Compound & Symmetry & System & Method & Remark & Result \\
\hline
CeFeCoB6 & Imm2 & - & r²SCAN & - & G 177 GPa; Young's modulus (Y) 422 GPa \\
SrGa2Ge4 & Cmc21, #36 & - & HSE & - & computed band-gap energy 0.00 eV \\
TlIn5S8 & C2/m, #12 & - & HSE & - & computed band-gap energy 2.60 eV \\
Li2BaCaI6 & Amm2, #38 & - & r²SCAN & - & formation energy from the elements -1.70 eV/atom \\
TaZnGa & P4122, #91 & - & r²SCAN & - & volume per atom 14.8 A^3/atom \\
Sr2CrOsO6 & R-3 & - & r²SCAN & - & formation energy from the elements -2.43 eV/atom \\
NbSCl3 & P2/c, #13 & - & r2SCAN+rVV10 & - & formation energy from the elements -1.44 eV/atom \\
Co3Fe8O16 & P2/m, #10 & - & r2SCAN+U & - & volume per atom 10.8 A^3/atom \\
PCl9 & C2, #5 & - & r2SCAN+rVV10 & - & formation energy from the elements -0.56 eV/atom \\
SrAlPbH & P3m1, #156 & - & r2SCANh & - & computed band-gap energy 1.06 eV \\
MgBe4TeSe4 & P21, #4 & - & a fit to the RPA's screening (on r2SCAN's bands) & - & inverse screening length μ 1.24 Å⁻¹ \\
thallium(III) oxide fluoride & P4/nmm, #129 & - & r²SCAN & - & computed band-gap energy 0.00 eV \\
FeAsSe & P21/c & - & r²SCAN & - & compression modulus 136 GPa \\
Ba3NiO5 & I4/mcm, #140 & - & r2SCAN+U & - & lowest energy among non-FM spin configurations, referenced to FM 14 meV per magnetic atom \\
Sr5Mn5O13 & P4/m, #83 & gap: own, wavelength: 589, thickness: 500 & r2SCAN+U with independent particles and r2SCAN+U's gap, at long wavelengths & - & static refractive index in the independent-particle approximation 2.79; independent-particle birefringence Δn in the long-wavelength limit 0.496 \\
LaMnRuO6 & P312, #149 & - & r2SCAN+U & - & computed band-gap energy 1.33 eV \\
Ti3Tl & Pm-3m, #221 & non-spin-polarized & r²SCAN & - & density ρ 8.00 g/cm³; cohesive energy 4.05 eV/atom; D(EF) 0.97 per eV per atom \\
BaYb3O4 & I4/mmm, #139 & - & r²SCAN & - & volume per atom 15.6 A^3/atom \\
Ba2BiF & C2/c, #15 & - & r²SCAN & - & magnetization M 0.00 μB/atom \\
NaBa2InS4 & Ama2, #40 & - & HSE & - & computed band-gap energy 3.53 eV \\
FeB2O4 & P-1, #2 & double counting: following, kelvin: 600 & PBEsol+DMFT at 600 K & - & relative DMFT spectral weight of the magnetic ions at the poorer gap edge (taken as 0 for no gap or a gap set by a wide band) 95 % \\
RbAgSe & P-6m2, #187 & - & r2SCAN+rVV10 & - & computed band-gap energy 0.44 eV \\
ThNBr & P4/nmm & no spin & r²SCAN & - & volume per atom 22.5 A^3/atom \\
Cu2Co9O11 & P-1, #2 & - & r²SCAN & - & density ρ 6.57 g/cm³; E_compound − E_competing phases 192 meV/atom; cohesive energy 4.71 eV/atom \\
Tl2AgAsS4 & I-42m, #121 & gap: HSE06, wavelength: 589, thickness: 500 & r2SCAN+rVV10 with independent particles and HSE06's gap & - & independent-particle electronic dielectric constant 7.66 \\
rubidium tantalate & Pm-3m, #221 & - & r2SCANh & - & computed direct gap Eg^dir 3.78 eV; density ρ 8.02 g/cm³; E_compound − E_competing phases 28 meV/atom \\
MnOs & Pnma, #62 & - & GGA-PBE & - & magnetization M 0.00 μB/atom \\
V5O4F2 & P-3m1, #164 & - & r2SCAN+rVV10 & the magnetic order is undecided & largest atomic magnetic moment 2.12 μB; μ_0M_s 0.00 T; lowest energy among non-FM spin configurations, referenced to FM -397 meV per magnetic atom \\
FeCo & P63/mmc, #194 & - & GGA-PBE & - & formation energy from the elements 0.09 eV/atom \\
Cs3Co2(ClO4)Cl6 & Cmm2, #35 & - & r2SCAN+U+rVV10 & - & volume per atom 24.6 A^3/atom \\
YWN3 & Ama2, #40 & - & HSE & - & computed band-gap energy 2.49 eV \\
Ni5PtZn2 & I4/mmm, #139 & - & r²SCAN & - & compression modulus 197 GPa \\